Simulation summary

crystal	symmetry	case	method	remark	density of states within about 0.2 eV of the Fermi level [states/eV per atom]
C14 ScMn2	P63/mmc	(10-10) surface, 8.4 Å film	RPBE	doubtful	0.911